Computed values

Calculations on a substitutional bismuth impurity at the boron site in zinc blende boron arsenide with r²SCAN with HSE06 band edges (remark: spin-orbit coupling matters here, and is left out) yield a transition level ε(+2/+1) measured from the VBM of 0.60 eV, a transition level ε(+2/+1) measured down from the CBM of 1.23 eV, a transition level ε(+1/0) measured from the VBM of 1.13 eV and a donor ionization energy (+1/0) of 0.70 eV.

With r²SCAN ΔSCF on r²SCAN+rVV10 geometries, we obtain for a Cl atom (bonded to Zr of the surface; one of 2 alike) of reacted PCl3 (split into ClP (on O) and 2 × Cl (on Zr)) on OH-terminated m-ZrO2(-111) (4.5 bridging OH nm⁻²) (adsorbed at a surface density of 0.75 × 10¹⁴ per cm²) (remark: not checked against measurements; other products may be lower) a Cl 2p3/2 XPS chemical shift referenced to the Cl atom bonded to P in the free PCl3 molecule of -4.30 eV, a Cl 2p3/2 BE shift, initial-state part (reference: Cl bonded to P in gas-phase PCl3) of -2.85 eV and a final-state term of ΔBE(Cl 2p3/2) vs. gas-phase PCl3 (reference Cl bonded to P) of -1.45 eV.

Calculations on the Ruddlesden-Popper phase Sr4Ti3O10 with 4 Ba substituted for Sr in a cell of 2 formula units (minimum-energy configuration among those tried, full stress relaxation, space group 42 (Fmm2)) with DD-PBE0 on r²SCAN+rVV10 geometries (remark: not checked against measurements) yield a calculated energy gap of 3.5 eV.

Calculations on an N vacancy near the interface of Al2SiO5 on GaN(0001) (0.8 Å into the GaN from interface 2, the N face, (000-1), of GaN against Al2SiO5, total charge +1, reaction: among the atoms of the N vacancy + H2, a step that breaks Ga-H and Si-H and forms Ga-H and Si-H) with HISS (remark: one path at one site in one model; a more direct path may be much lower; not checked against measurements) yield an E_a (forward) of 1.13 eV and an E_TS − E_FS of 1.13 eV.